Computed values

In2PtRhBa (space group P4/nmm), (100) surface, 4.6 Å slab / PET-OMat-S (machine-learned potential) / surface energy: 0.63 J/m2
Cs2PtHgBr6 (space group I4/mmm), neutral Br vacancy (next to 1 Pt), 30-atom cell, from the pure elements / HSE (remark: doubtful: it includes the strain energy of another functional's geometry) / defect formation energy: 2.83 eV